| crystal | symmetry | system | theory | remark | result |
|---|---|---|---|---|---|
| nickel monoaluminide (NiAl) | Pm-3m | P_i, lowest-energy site, P referenced to PH3 with H2 as by-product | PBEsol on rescaled r2SCAN geometries | not checked against measurements | E_sol (no ZPE) 3.77 eV; solution energy including r2SCAN zero-point energy 3.61 eV |
| rhodium metal (Rh) | Fm-3m | Ar_i, Ar dissolved from Ar gas into its most stable position, adjacent to 4 Rh | r²SCAN | not checked against measurements; the small cell strains the interstitial, raising its energy | E_sol (no ZPE) 12.42 eV; E_sol (with ZPE) 12.49 eV |
| extra Na atom in low-density amorphous SiO2 | - | defect charge 0, energetically preferred site of each cell, arithmetic mean over cells | r2SCAN+rVV10 on r2SCAN geometries | not checked against measurements; the glass is a bond-switching model; charge or spin leaves the guest in some cells | dissolution energy relative to bulk Na 0.59 eV; solution energy relative to a free Na atom -0.54 eV |
| an extra Pb atom in amorphous Al2O3 | - | charge +1, Fermi level at mid-gap, mean over cells' lowest sites | DD-PBE0 on r2SCAN geometries | not checked against measurements; a learned potential made the glass; the glass settled further in some cells | solution energy relative to a free Pb atom -0.36 eV |
| iridium interstitial in amorphous Ta39Al14N47 | - | starting positions at the largest voids, after relaxation, mean over sites | RPBE on r2SCAN geometries | not checked against measurements; a learned potential made the glass; the glass settled further at some sites | dissolution energy relative to bulk Ir 0.82 eV |
| an extra Sr atom in organosilicate glass (SiCOH) with two methyl groups to three Si | - | charge +1, Fermi level at mid-gap, mean over cells' lowest sites | r2SCAN+rVV10 on r2SCAN geometries | not checked against measurements; the glass is a bond-switching model | dissolution energy relative to bulk Sr -0.66 eV; solution energy relative to a free Sr atom -2.64 eV |
| IrAl | Pm-3m | O bound to the Al vacancy, O coordinated by 4 Al and 1 Ir, one Ir displaced from its site onto the Al sublattice, vacancy formation energy included, O referenced to O2 gas and removed Al to elemental Al | PBEsol on rescaled r2SCAN geometries | not checked against measurements; the real crystal is probably full of vacancies, unlike this ideal one | E_sol (no ZPE) 1.65 eV; solution energy including r2SCAN zero-point energy 1.67 eV |
| an extra Ru atom in organosilicate glass (SiCOH) with one methyl group to each Si | - | charge +2, Fermi level at mid-gap, mean over cells' lowest sites | r²SCAN | not checked against measurements; the glass is a bond-switching model | dissolution energy relative to bulk Ru 7.26 eV; solution energy relative to a free Ru atom 0.98 eV |
| molybdenum interstitial in amorphous La2O3 | - | q = +5, midgap Fermi level, mean over the most stable site in each supercell | r²SCAN | not checked against measurements; a learned potential made the glass; the glass settled further in some cells | dissolution energy relative to bulk Mo -0.07 eV; solution energy relative to a free Mo atom -5.69 eV |
| extra Cu atom in porous organosilicate glass (SiCOH) with two methyl groups to three Si | - | q = +2, midgap Fermi level, mean over the most stable site in each supercell | PBEsol on r2SCAN geometries | not checked against measurements; the glass is a bond-switching model | dissolution energy relative to bulk Cu 5.75 eV; solution energy relative to a free Cu atom 1.68 eV |
| amorphous sp²-bonded BN | - | one Xe atom, at one cell's lowest site, centred 3.12 Å from the nearest atom of the undisturbed glass, closest contact Xe to B 3.16 Å | rev-vdW-DF2 on r2SCAN+rVV10 geometries | not checked against measurements; the glass is a bond-switching model | energy of solution from the gas phase (negative if energetically favourable) -0.12 eV |
| amorphous Zr2Al2O7 network | - | one H2O molecule, site of lowest insertion energy in one supercell, nearest atom of the unperturbed glass 2.37 Å from its center, tightest contact H–O 1.56 Å | r2SCAN on r2SCAN+rVV10 geometries | not checked against measurements; a learned potential made the glass; for the intact gas, which may also react with the glass | energy of solution from the gas phase (negative if energetically favourable) -0.41 eV |
| extra Bi atom in organosilicate glass (SiCOH) with one methyl group to each Si | - | q = +2, midgap Fermi level, mean over the most stable site in each supercell | r2SCAN+rVV10 on r2SCAN geometries | not checked against measurements; the glass is a bond-switching model | dissolution energy relative to bulk Bi 5.35 eV; solution energy relative to a free Bi atom 2.80 eV |
| an extra Mo atom in borosilicate glass with four B to 15 Si | - | charge +2, Fermi level at mid-gap, mean over cells' lowest sites | DD-PBE0 on r2SCAN geometries | not checked against measurements; the glass is a bond-switching model | solution energy relative to a free Mo atom -1.20 eV |
| an extra Mg atom in silicon-rich hydrogenated amorphous silicon nitride (SiN:H) with 13% H | - | charge +2, Fermi level at mid-gap, mean over cells' lowest sites | HSE06 on r2SCAN geometries | not checked against measurements; the glass is a bond-switching model | solution energy relative to a free Mg atom -0.81 eV |
| palladium silicide (Pd2Si) | P-62m | N bound to the Pd vacancy, the lowest of the inequivalent Pd sites, N next to 2 Si, including the vacancy's formation, N taken from NH3 with release of H2, removed Pd referred to the pure element | r²SCAN | not checked against measurements | E_sol (no ZPE) 3.91 eV; E_sol (with ZPE) 3.47 eV |
| an extra Y atom in amorphous Ti37Al27C36 | - | relaxed from the largest voids, mean over sites | r²SCAN | not checked against measurements; a learned potential made the glass | dissolution energy relative to bulk Y -0.14 eV |
| single Al atom inserted into an organosilicate glass network (SiCOH) with a 2:3 ratio of methyl groups to Si atoms | - | q = +2, midgap Fermi level, mean over the most stable site in each supercell | DD-PBE0 on r2SCAN geometries | not checked against measurements; the glass is a bond-switching model | solution energy relative to a free Al atom -0.95 eV |
| amorphous Al2SiO5 network | - | one He atom, site of lowest insertion energy in one supercell, nearest atom of the unperturbed glass 2.55 Å from its center, tightest contact He–O 2.58 Å | rev-vdW-DF2 on r2SCAN+rVV10 geometries | not checked against measurements; a learned potential made the glass | energy of solution from the gas phase (negative if energetically favourable) 0.07 eV |
| titanium disilicide (TiSi2) | Fddd | C_i, lowest-energy site, C coordinated by 4 Si, relative to C in diamond | RPBE on rescaled r2SCAN geometries | not checked against measurements | E_sol (no ZPE) 1.97 eV |
| amorphous Nb2O5 | - | one Ar atom, at one cell's lowest site, centred 2.72 Å from the nearest atom of the undisturbed glass, closest contact Ar to O 2.87 Å | rev-vdW-DF2 on r2SCAN+rVV10 geometries | not checked against measurements; a learned potential made the glass | energy of solution from the gas phase (negative if energetically favourable) 0.18 eV |
| amorphous porous organosilicate (SiCOH) with a 2:3 molar ratio of methyl groups to silicon (Si27C18O45H54 structural model) | - | one H2 molecule, site of lowest insertion energy in one supercell, nearest atom of the unperturbed glass 3.04 Å from its center, tightest contact H–O 2.78 Å | PBE0-D3(BJ) on r2SCAN+rVV10 geometries | not checked against measurements; the glass is a bond-switching model | energy of solution from the gas phase (negative if energetically favourable) -0.12 eV |
| single Co atom inserted into an organosilicate glass network (SiCOH) with a 2:3 ratio of methyl groups to Si atoms | - | defect charge 0, energetically preferred site of each cell, arithmetic mean over cells | r2SCAN+rVV10 on r2SCAN geometries | not checked against measurements; the glass is a bond-switching model | dissolution energy relative to bulk Co 3.41 eV; solution energy relative to a free Co atom -1.48 eV |
| an extra Cd atom in hydrogenated amorphous silicon nitride (SiN:H) with 20% H | - | charge 0, mean over cells' lowest sites | r2SCAN+rVV10 on r2SCAN geometries | not checked against measurements; the glass is a bond-switching model; the glass settled further in some cells | dissolution energy relative to bulk Cd 1.12 eV; solution energy relative to a free Cd atom -0.21 eV |